{"compound": "isolated W adatom on an unsupported hBN monolayer", "method": "HSE06", "remark": "not checked against measurements", "formation energy for charge state q = 0, with μ_W from body-centered cubic W [eV]": 7.63}
{"compound": "Ta on W's site beside O on Se's site in free-standing monolayer 2H-WSe2", "method": "r2SCAN+rVV10", "remark": "not checked against measurements", "formation energy when neutral (from bcc Ta, O2 gas, bcc W and solid Se) [eV]": -2.78}
{"compound": "S-site Ti in free-standing 2H-WS₂ single layer", "method": "HSE06", "remark": "a lower bound, as the guest's own compounds aren't counted; not checked against measurements", "formation enthalpy of the neutral defect, ΔHf(q = 0), W-rich, Ti chemical potential set by hcp Ti [eV]": 1.57, "formation enthalpy of the neutral defect, ΔHf(q = 0), S-rich, Ti chemical potential set by hcp Ti [eV]": 2.94}
{"compound": "Au on Te's site in free-standing monolayer 2H-MoTe2", "method": "rev-vdW-DF2", "remark": "a lower bound, as the guest's own compounds aren't counted; not checked against measurements", "E_f (q = 0, Mo-rich, μ_Au = μ(fcc Au)) [eV]": 1.99, "E_f (q = 0, Te-rich, μ_Au = μ(fcc Au)) [eV]": 2.25}
{"compound": "N atom adsorbed on the surface of a freestanding 1T-HfS₂ monolayer", "method": "r2SCAN+rVV10", "remark": "the same atoms are lower as another defect; not checked against measurements", "formation energy of the neutral defect relative to gas-phase N₂ [eV]": 3.13}
{"compound": "single S vacancy in suspended monolayer 2H-MoS₂ subjected to 2% equibiaxial tension", "method": "r2SCAN+rVV10", "remark": "not checked against measurements", "formation energy of the neutral defect relative to α-S [eV]": 3.24, "formation energy of the neutral defect under Mo-rich conditions [eV]": 1.88, "formation energy of the neutral defect under S-rich conditions [eV]": 3.24}
{"compound": "O2 on Se's site in free-standing monolayer 2H-MoSe2", "method": "rev-vdW-DF2", "remark": "not checked against measurements", "formation energy of the neutral defect relative to gas-phase O₂ and solid Se [eV]": -1.69}
{"compound": "F atom adsorbed on the surface of a freestanding 1T-PtSe₂ monolayer", "method": "HSE06", "remark": "a hybrid suits the metal reservoir poorly; not checked against measurements", "formation energy of the neutral defect relative to gas-phase F₂ [eV]": -1.01}
{"compound": "carbon interstitial embedded in the layer of an unsupported 1T-SnS₂ monolayer", "method": "r2SCAN+rVV10", "remark": "depends on the cell's size; the same atoms are lower as another defect; not checked against measurements", "formation energy when neutral (from graphite) [eV]": 3.86}
{"compound": "a vacancy of Sn in free-standing monolayer SnO", "method": "HSE06", "remark": "not checked against measurements", "formation energy of the neutral defect relative to α-Sn [eV]": 2.44, "formation energy of the neutral defect under Sn-rich conditions [eV]": 2.44, "formation energy of the neutral defect under O-rich conditions [eV]": 0.08}
{"compound": "In-site Mg in free-standing InSe single layer", "method": "HSE06", "remark": "not checked against measurements", "formation energy when neutral (from hcp Mg and solid In) [eV]": 0.00}
{"compound": "F_Se in free-standing monolayer 1T-ZrSe₂", "method": "r2SCAN+rVV10", "remark": "depends on the cell's size; a lower bound, as the guest's own compounds aren't counted; not checked against measurements", "formation energy of the neutral defect under Zr-rich conditions, with μ_F referenced to F₂ gas [eV]": -4.79, "formation energy of the neutral defect under Se-rich conditions, with μ_F referenced to F₂ gas [eV]": -2.55}
{"compound": "Au_Pd in free-standing monolayer penta-PdS₂", "method": "rev-vdW-DF2", "remark": "a lower bound, as the guest's own compounds aren't counted; not checked against measurements", "E_f (q = 0, S-rich, μ_Au = μ(fcc Au)) [eV]": 0.78, "E_f (q = 0, Pd-rich, μ_Au = μ(fcc Au)) [eV]": 1.37}
{"compound": "through-layer S divacancy on neighbouring sites of the two faces of free-standing single-layer 1T-ZrS₂", "method": "rev-vdW-DF2", "remark": "depends on the cell's size; the same atoms are lower as another defect; not checked against measurements", "formation energy of the neutral defect relative to α-S [eV]": 6.23, "formation energy of the neutral defect under Zr-rich conditions [eV]": 1.53, "formation energy of the neutral defect under S-rich conditions [eV]": 6.23}